Relaxed structures from a DFT study of these cases:
- W on Zn's site with added H near the interface of amorphous HfO2 on amorphous InGaZn4O7
- W on Zn's site near the interface of amorphous HfO2 on amorphous InGaZn4O7

They can include metastable forms and reference structures, such as a clean host or a free molecule. Learned potentials proposed many of the starting structures, and made any amorphous part.

A periodic cell (Ga11Hf40In11O157WZn43, charge +3, net moment 1 μB), relaxed in r2SCAN:
263
Lattice="11 0 0 0 11 0 0 0 26.5684" pbc="T T T"
O 4.394 8.5 0.172
O 10.974 7.052 0.537
O 2.989 6.371 0.633
O 9.727 9.434 0.837
In 1.431 2.475 0.883
O 6.732 8.911 1.006
Zn 7.344 7.07 1.132
Zn 0.151 10.733 1.082
O 6.181 5.516 1.302
O 1.887 9.901 1.343
Zn 5.89 1.746 1.512
O 1.31 4.438 1.508
Zn 2.868 8.284 1.474
In 7.999 10.431 1.622
O 5.154 10.933 1.564
O 10.834 1.511 2.027
Zn 4.436 5.951 2.01
Zn 10.177 7.864 2.183
Zn 3.291 10.996 2.174
O 7.798 1.391 2.264
O 2.594 1.796 2.493
O 5.359 3.243 2.57
Zn 5.525 9.076 2.625
O 8.881 4.092 2.674
Zn 6.91 4.34 2.706
Ga 9.276 2.327 2.774
O 8.429 7.23 2.777
O 4.202 7.745 2.895
Zn 1.452 5.156 3.251
O 3.435 5.38 3.63
O 0.102 6.502 3.641
O 7.031 9.943 3.616
In 3.698 3.184 3.74
Zn 0.957 1.812 3.75
O 10.251 9.164 3.884
O 3.96 10.54 4.029
In 9.027 5.691 4.122
Zn 5.755 0.227 4.396
O 1.69 3.499 4.445
O 9.936 1.861 4.51
Zn 8.217 8.703 4.498
O 7.07 4.878 4.618
Ga 3.574 6.998 4.649
O 2.17 8.343 4.582
Zn 10.138 10.925 4.699
Ga 0.385 7.948 4.768
O 5.004 2.045 5.019
O 1.228 0.271 5.134
Ga 2.708 10.012 5.206
Zn 6.326 3.365 5.455
O 8.268 7.187 5.668
O 5.037 7.385 5.701
Zn 1.043 4.667 5.923
O 10.044 4.958 5.863
Zn 9.543 3.067 6.095
Zn 6.507 6.145 6.09
O 8.87 10.374 6.064
O 2.375 6.087 6.249
O 5.984 10.854 6.402
O 0.078 7.943 6.579
Ga 1.121 1.321 6.695
O 7.742 2.422 6.702
Zn 5.359 8.989 6.705
Zn 4.614 1.308 6.752
Ga 7.686 0.509 6.899
O 0.426 2.985 6.93
O 5.32 4.512 6.871
O 3.264 9.47 6.923
In 9.452 6.561 7.316
Zn 10.161 9.569 7.338
O 2.808 1.112 7.407
Zn 3.675 5.284 7.506
Zn 1.969 7.685 7.54
O 0.048 0.277 7.787
O 7.607 5.531 7.955
O 6.337 8.339 8.32
In 6.577 3.642 8.362
O 5.165 2.05 8.475
Ga 2.646 10.47 8.505
O 7.772 0.283 8.713
Zn 0.606 3.908 8.709
O 9.368 8.407 8.738
O 10.67 5.617 8.763
O 3.442 6.916 8.833
O 2.564 4.186 8.918
O 1.454 9.085 8.895
Zn 3.273 2.392 9.219
Zn 4.593 8.377 9.348
Zn 5.787 0.577 9.493
Ga 0.233 0.896 9.528
In 6.694 6.441 9.587
O 4.222 10.278 9.597
O 10.666 2.591 9.785
In 7.657 9.359 9.757
O 2.048 0.793 9.854
O 5.256 4.972 10.086
O 7.259 3.116 10.323
In 10.867 8.907 10.256
Zn 8.294 1.374 10.426
In 3.228 5.598 10.476
Ga 10.201 5.936 10.485
O 10.165 10.878 10.614
O 5.971 8.014 10.802
O 8.341 6.046 10.903
O 6.879 0.038 11.001
O 4.013 2.17 11.078
O 0.46 7.14 11.177
Zn 5.524 3.409 11.334
In 3.456 0.062 11.518
O 8.833 8.805 11.461
Zn 8.433 4.088 11.621
Zn 10.841 2.705 11.715
O 10.403 4.6 11.724
O 1.802 9.903 12.03
O 2.243 4.676 12.108
O 9.028 2.062 12.153
O 3.573 7.03 12.218
Zn 1.878 8.046 12.343
Ga 5.111 8.034 12.447
Zn 9.415 10.42 12.392
Zn 2.695 2.733 12.452
Zn 8.189 7.321 12.486
Zn 6.405 0.135 12.833
O 4.923 9.852 12.77
O 0.973 1.879 13.004
Zn 0.585 5.55 12.995
O 4.986 4.086 13.165
O 6.415 7.12 13.415
O 3.65 1.01 13.482
O 8.07 4.173 13.597
O 6.437 1.894 13.698
Zn 3.378 5.169 13.661
O 10.604 9.472 13.731
Zn 1.175 10.832 13.67
O 8.255 0.086 13.789
O 9.57 6.606 13.776
Ga 8.298 2.155 13.861
Zn 6.378 5.13 13.878
O 1.155 7.275 14.024
O 2.818 3.252 14.532
O 0.102 4.513 14.6
Zn 4.086 10.382 14.63
Hf 4.715 2.368 14.653
W 10.319 7.982 14.844
Hf 0.851 2.668 14.95
O 4.51 8.313 14.91
O 8.267 8.41 14.877
O 2.255 9.793 15.071
Hf 9.199 4.878 15.172
O 9.578 2.535 15.264
O 0.664 0.735 15.504
O 3.155 5.82 15.496
Hf 6.338 7.742 15.515
Hf 2.608 7.773 15.519
O 7.076 5.857 15.587
Hf 8.361 10.303 15.606
O 4.783 0.768 15.998
O 5.056 3.809 16.111
O 0.701 7.979 16.324
O 7.536 1.021 16.358
O 9.713 6.478 16.412
O 10.01 9.497 16.396
O 6.655 9.576 16.46
O 8.113 3.978 16.638
O 1.624 3.263 16.8
Hf 1.188 10.326 16.853
Hf 3.274 4.473 17.032
O 5.423 6.87 17.207
Hf 6.52 4.963 17.447
O 2.838 8.72 17.358
Hf 8.748 2.222 17.489
Hf 5.931 0.243 17.558
Hf 10.276 7.758 17.851
O 2.06 0.674 17.951
O 10.309 0.908 18.024
O 2.851 6.07 18.252
O 10.223 3.494 18.376
Hf 0.959 2.229 18.492
O 4.861 4.331 18.505
Hf 4.131 7.727 18.519
O 7.814 6.048 18.701
O 8.707 8.704 18.713
O 0.253 9.478 18.692
O 4.965 9.795 18.69
O 7.735 0.584 18.818
O 7.589 3.268 18.884
O 5.176 1.494 19.093
O 2.352 3.7 19.185
O 0.415 6.963 19.335
Hf 9.07 4.704 19.592
Hf 9.493 10.6 19.556
O 5.684 7.398 19.882
Hf 4.247 3.184 20.074
Hf 1.82 5.522 20.111
Hf 7.707 7.745 20.26
O 2.934 7.511 20.404
Hf 1.152 8.756 20.397
O 2.495 10.243 20.423
Hf 4.437 10.864 20.35
O 0.844 1.872 20.481
Hf 7.284 1.941 20.606
O 10.929 4.622 20.697
O 9.204 1.255 20.763
O 8.953 6.394 20.983
O 5.891 3.395 21.145
O 8.613 9.447 21.083
O 0.008 10.339 21.09
O 6.251 0.289 21.244
O 3.498 1.525 21.154
O 8.568 3.686 21.195
O 3.547 4.9 21.17
Hf 10.395 2.709 21.65
Hf 4.797 7.357 21.723
O 4.642 9.43 21.841
Hf 1.75 0.591 21.888
O 0.05 7.95 22.041
O 6.767 8.1 22.175
O 1.429 5.897 22.263
O 5.89 5.87 22.584
Hf 10.155 5.907 22.611
O 7.429 2.151 22.782
Hf 9.881 9.738 22.804
O 10.954 1.132 22.918
O 1.714 3.151 22.862
Hf 6.349 10.087 22.887
Hf 6.604 4.003 23.043
O 1.829 9.643 22.975
Hf 2.942 4.598 23.133
O 10.374 3.928 23.285
O 3.59 7.161 23.326
Hf 1.585 7.644 23.49
O 8.23 10.678 23.528
O 8.297 5.389 23.557
O 4.636 3.47 23.668
O 8.984 8.03 23.657
O 2.403 0.938 23.84
Hf 7.141 7.049 24.075
O 5.665 0.466 24.255
Hf 0.598 2.378 24.536
O 0.003 6.625 24.492
O 5.949 8.764 24.546
Hf 7.775 1.373 24.699
O 10.849 9.567 24.657
O 2.459 5.608 24.832
Hf 4.081 1.864 24.924
O 9.59 1.95 25.022
O 7.27 3.463 25.023
Zn 9.196 4.018 24.992
Hf 1.903 10.357 25.073
O 5.647 5.993 25.195
O 2.208 8.33 25.289
Hf 3.967 7.061 25.476
O 2.426 2.88 25.611
Hf 9.897 8.047 25.66
O 0.013 3.975 25.825
O 3.678 10.998 25.839
O 8.169 7.094 25.903
O 0.836 0.82 26.053
Hf 5.53 10.083 26.188
O 7.303 0.218 26.299
Zn 5.973 4.335 26.297
O 5.199 2.522 26.393
Hf 1.134 5.571 26.43

A periodic cell (Ga11Hf40In11O157WZn43, charge +1, net moment 1 μB), relaxed in r2SCAN:
263
Lattice="11 0 0 0 11 0 0 0 26.5684" pbc="T T T"
O 4.388 8.516 0.168
O 10.969 7.04 0.514
O 2.983 6.384 0.623
O 9.73 9.424 0.805
In 1.432 2.455 0.861
O 6.743 8.905 0.97
Zn 0.161 10.722 1.047
Zn 7.345 7.056 1.111
O 6.178 5.5 1.275
O 1.88 9.898 1.397
Zn 5.888 1.745 1.475
O 1.299 4.428 1.481
Zn 2.866 8.287 1.474
O 5.151 10.932 1.529
In 8.004 10.433 1.583
O 10.832 1.507 2
Zn 4.438 5.95 1.99
Zn 3.298 -0.001 2.18
O 7.802 1.397 2.214
Zn 10.179 7.861 2.165
O 2.59 1.798 2.487
O 5.345 3.231 2.539
Zn 5.534 9.082 2.591
Ga 9.275 2.329 2.75
O 8.87 4.093 2.666
Zn 6.894 4.33 2.695
O 8.426 7.229 2.759
O 4.216 7.746 2.884
Zn 1.447 5.155 3.226
O 3.433 5.383 3.61
O 0.1 6.508 3.628
O 7.032 9.953 3.59
Zn 0.953 1.813 3.739
In 3.698 3.185 3.738
O 10.242 9.164 3.878
O 3.966 10.547 4.03
In 9.017 5.695 4.117
Zn 5.761 0.226 4.407
O 1.678 3.509 4.429
O 9.931 1.869 4.488
Zn 8.21 8.705 4.48
O 7.052 4.891 4.602
Ga 3.575 7.003 4.637
O 2.169 8.352 4.571
Zn 10.129 10.931 4.69
Ga 0.383 7.952 4.762
O 5.006 2.058 5.022
O 1.224 0.28 5.137
Ga 2.708 10.021 5.205
Zn 6.333 3.377 5.474
O 8.262 7.195 5.664
O 5.032 7.397 5.7
Zn 1.042 4.677 5.91
O 10.039 4.972 5.863
Zn 9.543 3.072 6.086
Zn 6.504 6.158 6.096
O 8.861 10.391 6.061
O 2.376 6.101 6.233
O 5.977 10.864 6.409
O 0.077 7.958 6.58
Ga 1.119 1.331 6.699
O 7.744 2.437 6.705
Zn 5.349 8.992 6.73
Zn 4.617 1.331 6.764
Ga 7.68 0.523 6.913
O 0.422 2.999 6.928
O 5.331 4.531 6.878
O 3.251 9.479 6.928
In 9.445 6.573 7.328
Zn 10.15 9.589 7.33
O 2.806 1.122 7.42
Zn 3.68 5.309 7.489
Zn 1.972 7.715 7.535
O 0.031 0.304 7.795
O 7.61 5.561 7.987
In 6.584 3.663 8.388
O 6.323 8.359 8.352
O 5.16 2.07 8.494
Ga 2.644 10.486 8.519
O 7.753 0.31 8.73
Zn 0.588 3.937 8.701
O 9.345 8.439 8.736
O 10.635 5.632 8.808
O 3.429 6.946 8.825
O 2.552 4.2 8.9
O 1.445 9.112 8.91
Zn 3.271 2.413 9.236
Zn 4.6 8.387 9.383
Zn 5.774 0.583 9.509
Ga 0.212 0.927 9.536
In 6.721 6.451 9.65
O 4.2 10.291 9.639
O 10.68 2.629 9.816
In 7.65 9.384 9.787
O 2.03 0.813 9.869
O 5.243 5 10.091
In 10.83 8.929 10.238
O 7.271 3.176 10.367
In 3.205 5.604 10.441
Zn 8.27 1.431 10.474
Ga 10.208 5.958 10.546
O 10.128 10.909 10.61
O 6 8.051 10.847
O 6.876 0.068 11.025
O 8.348 6.069 11.012
O 3.996 2.21 11.105
O 0.481 7.187 11.157
Zn 5.535 3.444 11.356
In 3.399 0.11 11.546
O 8.846 8.795 11.507
Zn 10.852 2.75 11.741
Zn 8.44 4.137 11.752
O 10.44 4.653 11.808
O 2.267 4.72 12.147
O 1.729 9.985 12.127
O 9.037 2.148 12.194
O 3.6 7.083 12.209
Zn 1.906 8.105 12.26
Zn 9.38 10.457 12.38
Zn 2.715 2.807 12.508
Ga 5.143 8.081 12.486
Zn 8.174 7.354 12.613
O 4.88 9.897 12.794
Zn 6.374 0.183 12.855
O 0.989 1.996 13.073
Zn 0.623 5.54 13.105
O 5.008 4.141 13.162
O 3.616 1.076 13.512
Zn 3.531 5.388 13.514
O 6.359 7.085 13.505
O 8.193 0.171 13.736
O 6.436 1.978 13.662
O 8.134 4.195 13.756
Zn 1.087 10.887 13.772
Ga 8.307 2.21 13.923
O 9.625 6.569 13.937
O 1.214 7.387 13.948
O 10.348 9.784 14.021
Zn 6.418 5.061 14.081
Hf 4.743 2.391 14.653
Zn 4.023 10.421 14.661
O 2.865 3.309 14.75
O 0.123 4.617 14.771
W 10.414 7.981 14.815
O 8.256 8.415 14.781
Hf 0.86 2.738 15.023
O 4.523 8.438 15.016
O 2.155 9.801 15.147
O 9.656 2.557 15.341
O 3.231 5.911 15.354
Hf 9.217 4.9 15.459
Hf 2.602 7.822 15.544
Hf 8.558 10.261 15.477
O 0.749 0.827 15.6
Hf 6.361 7.773 15.579
O 7.27 5.944 15.742
O 4.845 0.793 15.986
O 5.151 3.939 15.963
O 7.633 0.924 16.269
O 0.673 7.484 16.251
O 10.159 9.388 16.414
O 7.914 3.754 16.525
O 6.81 9.541 16.484
Hf 3.279 4.502 16.81
O 1.585 3.352 16.896
Hf 1.172 10.411 16.997
O 5.361 6.828 17.18
O 9.684 5.704 17.439
O 2.688 8.714 17.409
Hf 6.018 0.177 17.502
Hf 8.758 2.124 17.465
Hf 6.477 4.857 17.476
Hf 10.273 7.608 17.736
O 2.153 0.715 18.027
O 10.396 0.758 17.971
O 2.856 6.012 18.165
O 4.752 4.174 18.363
Hf 0.973 2.237 18.529
O 10.179 3.271 18.469
Hf 4.082 7.7 18.492
O 4.938 9.783 18.591
O 7.768 0.544 18.744
O 8.69 8.582 18.671
O 0.233 9.399 18.703
O 7.561 3.231 18.804
O 7.469 5.923 18.908
O 5.248 1.454 19.089
O 2.289 3.646 19.339
O 0.505 6.955 19.346
Hf 9.079 4.757 19.422
Hf 9.496 10.49 19.517
O 5.615 7.481 19.856
Hf 4.215 3.144 20.032
Hf 1.831 5.506 20.077
Hf 7.668 7.688 20.215
Hf 4.44 10.831 20.286
O 2.951 7.482 20.367
Hf 1.141 8.688 20.383
O 2.496 10.19 20.38
O 0.816 1.831 20.501
Hf 7.26 1.923 20.522
O 9.165 1.175 20.71
O 10.906 4.617 20.675
O 9.011 6.387 20.872
O 3.487 1.477 21.095
O 5.872 3.37 21.093
O 8.544 3.675 21.081
O 3.615 4.94 21.123
O 8.61 9.394 21.052
O 0 10.299 21.067
O 6.261 0.245 21.193
Hf 10.303 2.656 21.568
Hf 4.77 7.352 21.695
Hf 1.739 0.532 21.835
O 4.63 9.428 21.826
O 0.006 7.922 22.048
O 6.753 8.068 22.146
O 1.444 5.902 22.22
Hf 10.207 5.825 22.46
O 5.855 5.857 22.577
O 7.456 2.14 22.72
Hf 9.857 9.732 22.782
Hf 6.353 10.068 22.846
O 10.966 1.131 22.883
O 1.827 3.229 22.938
Hf 6.665 4.003 22.939
O 1.823 9.612 22.938
Hf 3.054 4.666 23.106
O 10.383 3.866 23.214
O 3.564 7.151 23.304
O 8.323 5.416 23.436
Hf 1.54 7.623 23.489
O 8.226 10.711 23.477
O 4.695 3.467 23.64
O 8.902 8.124 23.71
O 2.411 0.93 23.777
Hf 7.136 7.031 24.052
O 5.665 0.454 24.207
Hf 0.629 2.392 24.472
O 10.968 6.603 24.454
O 5.928 8.749 24.521
O 10.864 9.535 24.619
Hf 7.774 1.388 24.654
O 2.465 5.616 24.824
Hf 4.088 1.869 24.868
O 7.301 3.505 24.944
Zn 9.223 4.026 24.926
O 9.591 1.953 24.978
Hf 1.901 10.359 25.011
O 5.628 6.009 25.187
O 2.206 8.338 25.27
Hf 3.958 7.085 25.463
O 2.451 2.838 25.624
Hf 9.876 8.028 25.627
O 0.031 3.974 25.769
O 3.676 10.991 25.79
O 8.172 7.016 25.884
O 0.835 0.801 26.01
Hf 5.528 10.087 26.149
Zn 5.989 4.337 26.238
O 7.309 0.209 26.251
O 5.253 2.502 26.325
Hf 1.132 5.566 26.407

A periodic cell (Ga11Hf40In11O157WZn43, charge +2, net moment 2 μB), relaxed in r2SCAN:
263
Lattice="11 0 0 0 11 0 0 0 26.5684" pbc="T T T"
O 4.402 8.513 0.141
O 10.965 7.055 0.52
O 2.989 6.376 0.618
O 9.729 9.437 0.822
In 1.437 2.477 0.87
O 6.741 8.915 0.983
Zn 7.348 7.069 1.121
Zn 0.145 10.745 1.065
O 1.906 9.924 1.25
O 6.178 5.518 1.282
Zn 5.886 1.756 1.496
O 1.292 4.442 1.489
Zn 2.88 8.3 1.454
O 5.162 10.939 1.534
In 8.001 10.441 1.605
O 10.832 1.518 2.009
Zn 4.433 5.949 1.999
Zn 3.299 0.005 2.153
O 7.796 1.405 2.228
Zn 10.172 7.864 2.177
O 2.592 1.798 2.483
O 5.337 3.252 2.542
Zn 5.532 9.083 2.611
O 8.87 4.099 2.663
Zn 6.895 4.339 2.7
Ga 9.272 2.335 2.761
O 8.421 7.233 2.768
O 4.201 7.753 2.87
Zn 1.442 5.159 3.239
O 3.428 5.386 3.614
O 0.093 6.509 3.631
O 7.03 9.953 3.602
Zn 0.951 1.814 3.743
In 3.696 3.186 3.745
O 10.247 9.166 3.879
O 3.956 10.539 4.008
In 9.017 5.693 4.12
Zn 5.749 0.227 4.405
O 1.679 3.506 4.429
O 9.927 1.865 4.495
Zn 8.21 8.707 4.496
O 7.056 4.882 4.607
Ga 3.566 7.003 4.637
O 2.164 8.35 4.56
Zn 10.13 10.928 4.701
Ga 0.38 7.95 4.768
O 5.004 2.052 5.021
O 1.228 0.277 5.125
Ga 2.708 10.015 5.199
Zn 6.335 3.368 5.474
O 8.261 7.188 5.668
O 5.035 7.395 5.682
Zn 1.04 4.669 5.916
O 10.04 4.961 5.861
Zn 9.541 3.064 6.093
Zn 6.5 6.15 6.089
O 8.863 10.374 6.068
O 2.374 6.094 6.235
O 5.972 10.855 6.406
O 0.078 7.946 6.584
Ga 1.129 1.321 6.691
O 7.741 2.422 6.709
Zn 5.348 8.984 6.719
Zn 4.619 1.326 6.767
Ga 7.677 0.508 6.906
O 0.425 2.984 6.926
O 5.33 4.52 6.88
O 3.244 9.464 6.922
In 9.45 6.558 7.322
Zn 10.15 9.569 7.343
O 2.812 1.106 7.416
Zn 3.672 5.287 7.488
Zn 1.968 7.696 7.543
O 0.059 0.271 7.785
O 7.62 5.532 7.978
O 6.327 8.342 8.336
In 6.583 3.645 8.385
O 5.163 2.053 8.505
Ga 2.639 10.468 8.515
O 7.75 0.288 8.725
Zn 0.596 3.911 8.702
O 10.658 5.617 8.788
O 3.437 6.92 8.829
O 9.359 8.414 8.755
O 2.558 4.176 8.905
O 1.458 9.081 8.932
Zn 3.277 2.391 9.239
Zn 4.598 8.372 9.363
Zn 5.78 0.553 9.502
Ga 0.224 0.906 9.521
In 6.709 6.436 9.614
O 4.207 10.274 9.627
O 10.645 2.598 9.785
In 7.656 9.36 9.78
O 2.04 0.804 9.867
O 5.257 4.97 10.096
In 10.845 8.913 10.271
Zn 8.267 1.407 10.432
O 7.272 3.148 10.372
In 3.226 5.58 10.448
Ga 10.194 5.931 10.512
O 10.142 10.892 10.596
O 5.996 8.021 10.828
O 6.881 0.044 11.03
O 8.34 6.062 10.98
O 3.996 2.19 11.128
O 0.44 7.147 11.207
Zn 5.529 3.424 11.368
In 3.428 0.074 11.54
O 8.84 8.817 11.518
Zn 10.806 2.698 11.71
Zn 8.421 4.107 11.711
O 10.394 4.601 11.766
O 2.233 4.709 12.11
O 1.76 9.929 12.076
O 9.018 2.036 12.206
O 3.61 7.02 12.236
Zn 1.95 8.059 12.228
Zn 9.34 10.524 12.356
Zn 2.655 2.769 12.45
Zn 8.178 7.342 12.549
Ga 5.14 8.039 12.462
O 4.898 9.845 12.8
Zn 6.375 0.14 12.861
O 0.946 1.91 13.015
Zn 0.594 5.519 13.032
O 5.026 4.133 13.194
O 3.589 0.978 13.535
O 6.405 7.124 13.496
Zn 3.436 5.24 13.606
O 6.41 1.925 13.687
O 8.121 4.173 13.706
Zn 1.165 10.88 13.713
O 8.194 0.099 13.812
Ga 8.274 2.172 13.919
O 9.614 6.579 13.934
O 1.192 7.4 13.932
O 10.45 9.679 13.866
Zn 6.433 5.112 13.993
O 2.813 3.283 14.503
Hf 4.691 2.378 14.639
O 0.098 4.581 14.698
W 10.442 8.016 14.737
Zn 4.031 10.366 14.665
O 8.316 8.391 14.9
Hf 0.853 2.711 14.954
O 4.497 8.376 15.033
O 2.14 9.764 15.146
O 9.624 2.559 15.315
Hf 9.197 4.824 15.405
O 3.149 5.846 15.445
O 0.718 0.8 15.549
Hf 2.581 7.78 15.566
Hf 6.355 7.76 15.577
Hf 8.505 10.258 15.58
O 7.213 5.905 15.698
O 4.805 0.776 15.991
O 5.024 3.841 16.069
O 0.595 7.453 16.224
O 7.594 0.945 16.305
O 10.194 9.378 16.37
O 7.891 3.749 16.529
O 6.759 9.555 16.486
O 1.632 3.29 16.8
Hf 3.257 4.505 16.988
Hf 1.182 10.422 16.965
O 5.368 6.847 17.196
O 9.658 5.837 17.281
O 2.662 8.702 17.411
Hf 5.972 0.22 17.515
Hf 8.746 2.136 17.489
Hf 6.476 4.883 17.475
Hf 10.336 7.629 17.835
O 2.145 0.735 17.997
O 10.381 0.79 17.953
O 2.849 6.077 18.23
O 10.201 3.354 18.366
Hf 0.972 2.255 18.496
O 4.804 4.282 18.473
Hf 4.105 7.747 18.514
O 4.917 9.809 18.611
O 8.723 8.606 18.666
O 0.259 9.446 18.716
O 7.768 0.563 18.771
O 7.585 3.249 18.83
O 7.506 5.943 18.884
O 5.221 1.486 19.082
O 2.341 3.7 19.194
Hf 9.087 4.759 19.43
O 0.501 6.993 19.379
Hf 9.511 10.533 19.541
O 5.634 7.501 19.867
Hf 4.239 3.167 20.067
Hf 1.84 5.523 20.101
Hf 7.687 7.713 20.222
Hf 4.453 10.871 20.316
O 2.964 7.514 20.403
Hf 1.168 8.747 20.416
O 2.512 10.242 20.405
O 0.861 1.869 20.473
Hf 7.301 1.96 20.562
O 10.951 4.629 20.634
O 9.213 1.229 20.705
O 9.028 6.408 20.871
O 3.512 1.513 21.141
O 5.897 3.402 21.113
O 8.61 3.701 21.067
O 8.632 9.422 21.05
O 0.018 10.341 21.084
O 6.281 0.289 21.204
O 3.565 4.893 21.153
Hf 10.369 2.706 21.58
Hf 4.787 7.4 21.718
O 4.648 9.467 21.844
Hf 1.755 0.577 21.876
O 0.026 7.953 22.051
O 6.776 8.105 22.145
O 1.435 5.908 22.238
Hf 10.19 5.873 22.504
O 5.872 5.891 22.557
O 7.48 2.202 22.732
Hf 9.888 9.763 22.802
O 10.96 1.147 22.886
O 1.768 3.177 22.88
Hf 6.378 10.101 22.857
Hf 6.612 4.032 22.997
O 1.83 9.633 22.953
Hf 2.979 4.629 23.122
O 10.385 3.916 23.221
O 3.577 7.171 23.316
O 8.315 5.43 23.459
Hf 1.559 7.644 23.496
O 8.247 10.745 23.475
O 4.661 3.484 23.649
O 8.93 8.132 23.698
O 2.399 0.933 23.827
Hf 7.15 7.063 24.058
O 5.685 0.492 24.208
Hf 0.612 2.386 24.501
O 10.967 6.629 24.455
O 5.968 8.784 24.516
O 10.866 9.572 24.645
Hf 7.778 1.409 24.669
O 2.445 5.623 24.817
Hf 4.091 1.875 24.895
Zn 9.217 4.048 24.932
O 9.595 1.973 24.99
O 7.294 3.513 24.974
Hf 1.914 10.361 25.087
O 5.643 6.007 25.169
O 2.199 8.329 25.286
Hf 3.961 7.066 25.464
O 2.446 2.874 25.609
Hf 9.883 8.054 25.643
O 3.705 0.008 25.804
O 0.025 3.991 25.774
O 8.173 7.055 25.888
O 0.834 0.833 26.032
Hf 5.551 10.091 26.162
O 7.329 0.216 26.256
O 5.244 2.519 26.346
Zn 5.993 4.349 26.269
Hf 1.127 5.579 26.418
